Calculated properties

formula & system & theory & remark & mean Cl-Pd ICOHP for added Cl bonded to 2 Pd [eV] & ICOBI-derived mean bond order of Cl–Pd bonds formed by added Cl having 2 Pd in the first coordination shell \\
\hline
Cl adsorbed on clean Pd(110), coverage 7.0 nm⁻² & lateral cell area of 0.86 nm² & r2SCAN+rVV10 & from a provisional projection; its electronic state is in doubt; r2SCAN+rVV10's magnetism here may be an artefact & -1.94 & 0.29 \\